Simulation summary

HSE06 run on tetragonal potassium manganese trichloride (I4/mcm), Br-on-Cl substitution (2-fold site), 1 in every 24 substituted finished: substitutional energy = 0.4 eV
r²SCAN+D3(BJ) run on rhombohedral calcium diiodide (R-3m), Te-on-I substitution, 1 in every 24 substituted (remark: doubtful: differences from other cells or methods may come from unequal k-meshes, smearings or other settings) finished: maximum atom-resolved spin moment = 0.604 μB
PBEsol run on rhombohedral Hf3ZrO (R-3m), Ti-on-Zr substitution, 1 in every 7 substituted finished: D(E) averaged from about 0.4 eV below to about 0.4 eV above EF = 0.756 states/eV per atom
optPBE-vdW run on SnGe (Pmma), (001) surface, 6.2 Å film, hydrogen-capped finished: valence band maximum below the vacuum level = 5.1 eV
r²SCAN+rVV10 run on trigonal ordered MoVS1.5Te2.5 (P3m1), neutral S monovacancy (site 2 of 3), relative to the pure elements, supercell of 36 atoms finished: ΔEf = 1.3 eV
r2SCAN run on tetragonal Rb2NaMnF6 (I4/mmm), (100) face, film thickness 5.9 Å finished: valence band maximum below the vacuum level = 5.2 eV
PBEsol run on tetragonal BaAg4Zn4 (I4/m), (001) face, film thickness 9.1 Å finished: electron work function = 4.4 eV
r²SCAN+rVV10 run on tetragonal CrGeO4 (I4_1md), (110) face, film thickness 6.6 Å (remark: doubtful: it includes the strain energy of another functional's geometry) finished: surface formation energy = 1.6 J m-2
HSE06 run on trigonal K2CuCoH6 (P-3m1), (11-20) face, film thickness 5.6 Å finished: calculated energy gap = 2.4 eV
PBEsol run on CrAu6In (P4/mmm) (remark: not the ground state) finished: D(E) averaged from about 0.4 eV below to about 0.4 eV above EF = 0.426 states/eV per atom, spin polarisation near the Fermi level = 5.27 %, maximum atom-resolved spin moment = 3.716 μB
r2SCAN run on Mg5InY8Ga2 (Cmmm), close pair finished: d_min(In–In) = 3.746 angstrom
HSE06 run on triclinic In7P6As (P1), neutral In monovacancy (site 1 of 7), simulation box of 28 atoms (remark: doubtful) finished: net spin magnetisation per cell = 0.000 μB, maximum atom-resolved spin moment = 0.000 μB
HSE06 run on Pb2SiGeO6 (Fm-3m) finished: mean atomic volume = 11 Å^3/atom
r2SCAN run on trigonal caesium nitrite (P3_121), Ra-on-Cs substitution, 1 in every 9 substituted finished: substitutional energy = -0.8 eV
MS0 run on Pb6Se5Te (P-3m1), (10-10) surface, 3.8 Å film finished: CBM depth below vacuum = 3.7 eV
PBEsol run on rhombohedral Sr4IrO6 (R-3c) finished: maximum atom-resolved spin moment = 0.485 μB